scalar-relativistic r2SCAN predicts that an isolated Ni⁰–La⁰ atom pair (pair energy minus the sum of the isolated-atom energies, lowest state found) (remark: not checked against measurements; r2SCAN's free La atom has a configuration that isn't the lowest in CCSD(T)) has an interaction potential at an internuclear distance of 1 Å of 139.2 eV, an interaction potential at an internuclear distance of 1.1 Å of 82.44 eV, an interaction potential at an internuclear distance of 1.2 Å of 48.92 eV, an interaction potential at an internuclear distance of 1.3 Å of 28.47 eV, an interaction potential at an internuclear distance of 1.4 Å of 15.72 eV and an interaction potential at an internuclear distance of 1.5 Å of 7.754 eV.